Calculated properties

| Compound | System | Theory | Remark | Result |
|---|---|---|---|---|
| a-HfO₂ surface, no adsorbates | etch step *Hf + *OH + HF(g) → *Hf-F + H2O(g) (HF turning OH into H2O; once the site has reacted with 1 HF), in-plane supercell area: 1.19 nm2 | r2SCAN+rVV10 | not checked against measurements; one patch of a glass that a learned potential made | adsorption energy before reaction (negative if bound) -0.57 eV; overall reaction energy, separated reactants to separated products -0.11 eV; reaction energy from the separated reactants to the adsorbed products, before desorption -0.63 eV; reaction energy of the product desorption step 0.52 eV |
| Si(111):H with one H per top Si | etch step (*Si)Si(OH)3 + HF(g) → *SiH + SiF(OH)3(g) (HF breaking the last Si-Si back bond; once the site has reacted with 2 H2O), in-plane supercell area: 1.15 nm2 | HSE06-D3(BJ)//r2SCAN+rVV10 | not checked against measurements | adsorption energy before reaction (negative if bound) -0.51 eV; overall reaction energy, separated reactants to separated products -1.62 eV; reaction energy from the separated reactants to the adsorbed products, before desorption -2.07 eV; reaction energy of the product desorption step 0.45 eV |
| α-cristobalite SiO2(101) with 4.9 single silanols per nm² | reaction O-H* + SiMe3(NHSiMe3) → O-SiMe3* + SiMe3(NH2) (first ligand exchange), 1.63 nm² cell | rev-vdW-DF2//r2SCAN+rVV10 | not checked against measurements | adsorption energy before reaction (negative if bound) -0.84 eV; reaction energy ΔE, separated reactants → separated products -0.68 eV; reaction energy at the most stable site found, from separated reactants to separated products -0.78 eV; reaction energy from separated reactants to adsorbed products, before desorption -1.14 eV; E_des (product) 0.46 eV |
| β-Si₃N₄(0001) substrate with reactive-site densities of 6.0 NH₂/nm² and 6.0 NH/nm² | reaction N-SiH(NMe2)2* + NH3 → N-SiH(NH2)(NMe2)* + HNMe2 (co-reactant's ligand exchange; following N-H* + SiH(NMe2)3 → N-SiH(NMe2)2* + HNMe2; the grafted Si is bonded to one NH of the surface), 1.50 nm² simulation cell | HSE06-D3(BJ)//r2SCAN+rVV10 | not checked against measurements | adsorption energy before reaction (negative if bound) -0.36 eV; reaction energy ΔE, separated reactants → separated products 0.14 eV; reaction energy at the most stable site found, from separated reactants to separated products 0.07 eV; reaction energy from separated reactants to adsorbed products, before desorption -0.21 eV; E_des (product) 0.35 eV |
| uncovered Cu(111) surface | reaction MoO2Cl2 → MoO2Cl* + Cl* (dissociative adsorption), 0.88 nm² simulation cell | r2SCAN+rVV10 | not checked against measurements | adsorption energy before reaction (negative if bound) -1.45 eV; reaction energy ΔE, separated reactants → product -1.84 eV; best-site reaction energy, separated reactants to product (best of the sites found) -1.91 eV |
| clean GaAs(001) β2(2×4) | reaction Zn(CH3)2(g) → ZnCH3* + CH3* (dissociative adsorption; ZnCH3 goes to the As atom and CH3 to the Ga atom) at a threefold atom at the trench's edge and the dimer atom that it bears (bare Ga and bare As), 2.55 nm² simulation cell | rev-vdW-DF2//r2SCAN+rVV10 | not checked against measurements | adsorption energy before reaction (negative if bound) -0.36 eV; reaction energy ΔE, separated reactants → product -1.08 eV |
| otherwise hydrogen-covered silicon (001)-(2×1) surface | reaction GeCl4(g) → GeCl3* + Cl* (dissociative adsorption) at neighbouring atoms of two dimers in one row (bare Ge and bare Ge), 2.36 nm² simulation cell | r2SCAN+rVV10 | not checked against measurements | adsorption energy before reaction (negative if bound) -0.37 eV; reaction energy ΔE, separated reactants → product -2.67 eV |
| fluorinated (-111) facet of m-ZrO₂ carrying 18.0 F per square nanometre | ligand transfer F* + GeCl4 → Cl* + GeFCl3, which hands Cl to a top Zr atom (originally bonded to 5 F and 3 O), in-plane supercell area: 1.33 nm2 | rev-vdW-DF2//r2SCAN+rVV10 | not checked against measurements; the starting site has a lower form; the surface is metastable, as it has a lower form | adsorption energy before reaction (negative if bound) -0.36 eV; overall reaction energy, separated reactants to separated products 0.52 eV; reaction energy from the separated reactants to the adsorbed products, before desorption 0.56 eV; reaction energy of the product desorption step -0.05 eV |
| otherwise H-terminated 4H-SiC(000-1) with bilayer steps | reaction C3H8(g) → CH(CH3)2* + H* (dissociative adsorption) at two neighbouring atoms of a step's edge (bare Si and bare Si), 2.62 nm² simulation cell | rev-vdW-DF2//r2SCAN+rVV10 | not checked against measurements; a structure isn't fully relaxed; its electronic state is in doubt | adsorption energy before reaction (negative if bound) -0.31 eV; reaction energy ΔE, separated reactants → product -2.42 eV |
| ScF₃(100) at its fivefold site | ligand transfer F* + Hacac → acac* + HF, which hands acac to a top Sc atom (originally bonded to 5 F), in-plane supercell area: 1.62 nm2 | ωB97M-V//r2SCAN+rVV10 | not checked against measurements | adsorption energy before reaction (negative if bound) -1.94 eV; overall reaction energy, separated reactants to separated products -0.97 eV; reaction energy from the separated reactants to the adsorbed products, before desorption -1.88 eV; reaction energy of the product desorption step 0.91 eV |
| amorphous AlOF | ligand transfer F* + SiCl4 → Cl* + SiFCl3, which hands Cl to a top Al atom (originally bonded to 4 F and 2 O), 1.39 nm² cell | r2SCAN+rVV10 | not checked against measurements; one site of one small amorphous model; the starting site has a lower form | adsorption energy before reaction (negative if bound) -0.52 eV; overall reaction energy, separated reactants to separated products -0.21 eV; reaction energy from the separated reactants to the adsorbed products, before desorption -0.93 eV; reaction energy of the product desorption step 0.73 eV |
| clean Si(001)-2×1 | reaction BH3(g) → BH2* + H* (dissociative adsorption; BH2 goes to the Si atom and H to the P atom) at the two atoms of one dimer (bare Si and bare P), 2.36 nm² cell | r2SCAN+rVV10 | not checked against measurements | adsorption energy before reaction (negative if bound) -1.70 eV; reaction energy ΔE, separated reactants → product -1.16 eV |
| AlN(0001) surface with hydrogen adatoms | reaction AlCl3(g) + H* → AlCl2* + HCl(g) (exchange with a surface group; the molecule's Cl atom bonds to the surface group's H atom, and the rest of the molecule stays on the surface) at a surface Al atom, H coverage of 3/4 monolayer, surface supercell of 1.00 nm² | ωB97M-V//r2SCAN+rVV10 | not checked against measurements | adsorption energy before reaction (negative if bound) -3.14 eV; reaction energy ΔE, separated reactants → separated products -0.40 eV; reaction energy from separated reactants to adsorbed products, before desorption -0.65 eV; E_des (product) 0.25 eV |
| bare Rh(111) | etch step NF3(g) → 2 F (each on 2 Rh) + F (on 3 Rh) + N (on 3 Rh) (NF3 breaking its N-F bond), 0.99 nm² cell | RPBE//r2SCAN+rVV10 | not checked against measurements; its electronic state is in doubt; r2SCAN+rVV10's magnetism here may be an artefact | adsorption energy before reaction (negative if bound) 0.29 eV; ΔE_rxn (separated reactants → product) -4.84 eV |
| Ge(111), with one H on each top Ge atom | etch step (*Ge)SiH2F + H(g) → *Ge• + SiH3F(g) (H• breaking the last Si-Ge back bond, from the Si side), 1.25 nm² cell | RPBE//r2SCAN+rVV10 | not checked against measurements | reactant adsorption energy (negative if bound) 0.08 eV; overall reaction energy (isolated reactants to isolated products) -1.58 eV; reaction energy from separated reactants to adsorbed products -1.46 eV; energy required to desorb the volatile reaction product -0.12 eV |
| a-Al₂O₃ surface, no adsorbates | ligand transfer O* + NbF5 → O-NbF4* + F*, which hands F to a top Al atom (originally bonded to 3 O), in-plane supercell area: 1.11 nm2 | ωB97M-V//r2SCAN+rVV10 | not checked against measurements; a ligand has nearly transferred in the adsorbed state; one patch of a glass that a learned potential made; other bonds change too | adsorption energy before reaction (negative if bound) -3.04 eV |
| anatase TiO₂ (101) surface without adsorbates | etch step *TiBr + HBr(g) → *TiBr-Br + H (on 1 O) (HBr splitting its H-Br bond; once the site has reacted with 1 HBr), lateral cell size: 1.16 nm² | RPBE//r2SCAN+rVV10 | not checked against measurements | reactant adsorption energy (negative if bound) -0.08 eV |
| β-ZrF4(100) with one added ZrF4 unit | ligand transfer F* + SiCl4 → Cl* + SiFCl3, which hands Cl to the added Zr atom (originally bonded to 6 F), 1.54 nm² cell | r2SCAN+rVV10 | not checked against measurements | adsorption energy before reaction (negative if bound) -0.46 eV; overall reaction energy, separated reactants to separated products -0.27 eV; reaction energy from the separated reactants to the adsorbed products, before desorption -0.76 eV; reaction energy of the product desorption step 0.49 eV |
| H-covered Si0.75Ge0.25(001)-2×1, strained to the lattice of Si (−1.0%) | reaction SiH4(g) + H* → SiH3* + H2(g) (exchange with a surface group; the molecule's Si atom gives one of its own H atoms to the leaving group, and takes the surface's) at a surface Si atom, 2.36 nm² cell | r2SCAN+rVV10 | not checked against measurements; one random arrangement of the alloy | adsorption energy before reaction (negative if bound) -0.19 eV; reaction energy ΔE, separated reactants → separated products -0.17 eV; reaction energy from separated reactants to adsorbed products, before desorption -0.19 eV; E_des (product) 0.02 eV |
| TiN(111), with a full layer of NH in the places of the next N | reaction N-H* + Hf(NMe2)4 → N-Hf(NMe2)3* + HNMe2 (first ligand exchange), 0.93 nm² simulation cell | rev-vdW-DF2//r2SCAN+rVV10 | not checked against measurements | adsorption energy before reaction (negative if bound) -0.77 eV; reaction energy ΔE, separated reactants → separated products -0.67 eV; reaction energy at the most stable site found, from separated reactants to separated products -1.24 eV; reaction energy from separated reactants to adsorbed products, before desorption -0.02 eV |
| otherwise H-covered Si(001)-2×1, with one As atom just under the site | reaction SiH2Cl2(g) → SiH2Cl* + Cl* (dissociative adsorption) at the two atoms of one dimer (bare Si and bare Si), 2.36 nm² cell | rev-vdW-DF2//r2SCAN+rVV10 | not checked against measurements | adsorption energy before reaction (negative if bound) -0.38 eV; reaction energy ΔE, separated reactants → product -1.48 eV |